Simulation summary

Crystal & Symmetry & Method & Result \\
\hline
tetragonal lead chloride iodide & P4/nmm, #129 & r2SCAN+rVV10 & bulk modulus K 36 GPa \\
orthorhombic Lu2ZnHfO6 & Cmc2_1, #36 & an optimally tuned hybrid (PBE-based, with a spin-orbit correction) & calculated Eg^dir − Eg (optimally tuned hybrid) 0.00 eV \\
RbIr2Ge2 & I4/mmm & r2SCAN & enthalpy of formation -0.3 eV per atom \\
RbSbO3 & Cmmm & r2SCAN+rVV10 & volumetric mass density 6.24 g cm⁻³; energy relative to competing phases 69 meV atom⁻¹; E_coh 4.17 eV per atom \\